Simulation summary

With r2SCAN+U, we obtain for Li9NiCo5Si5O20 in Pc a mean atomic volume of 10 A^3/atom.
Calculations on SrAgVO4 in P21/c with DFT (r2SCAN) yield a mean atomic volume of 14 A^3/atom.
With DFT (r2SCAN), we obtain for Y4InN5 in R-3m a mean atomic volume of 14 A^3/atom.
Calculations on Er₆PtBr₁₀ in #2 with r2SCAN+rVV10 yield a mean atomic volume of 30 A^3/atom.
With r2SCAN+rVV10, we obtain for MnSnTe₂ in #166 a mean atomic volume of 28 A^3/atom.
With DFT (r2SCAN), we obtain for CuAu₁₁ in #63 a mean atomic volume of 17 A^3/atom.
With DFT (r2SCAN), we obtain for Be₂GeSiP₄ in #82 a mean atomic volume of 17 A^3/atom.
Calculations on GeSi₈C₉ in #185 with r2SCAN+rVV10 yield a mean atomic volume of 10 A^3/atom.
With DFT (r2SCAN), we obtain for SrIBr (strontium bromoiodide) in #164 a mean atomic volume of 43 A^3/atom.
Calculations on GdAl₃₁O₄₈ in #1 with DFT (r2SCAN) yield a mean atomic volume of 8 A^3/atom.
With r2SCAN+U, we obtain for TiWO5 in C2 a mean atomic volume of 11 A^3/atom.
Calculations on Y₂GeO₄S in #57 with hybrid DFT (HSE06) yield a mean atomic volume of 15 A^3/atom.